Formula & Symmetry & Case & Functional & Remark & ²⁷Al quadrupolar coupling constant [MHz] & net unpaired spin inside the atomic Voronoi polyhedron [electrons] \\
\hline
alpha-Al$_{2}$O$_{3}$ & - & C on the Al site complexed with Ca on the Al site, charge -3, spin 1/2, about C1 symmetry, nucleus: Al with 6 O at 1.81 to 2.04 Å, 2.78 Å from the atom with the most spin & r2SCAN on HSE06 geometries & - & -3.26 & 0.011 \\
wurtzite AlN & P6$_{3}$mc & K on the Al site, charge +1, spin 3/2, about C3v symmetry, nucleus: Al with 4 N at 1.88 to 1.90 Å, 3.25 Å from the atom with the most spin, mean of 3 alike & r2SCAN on HSE06 geometries & a state with opposed spins is lower; the ground state is unsure & 1.78 & -0.001 \\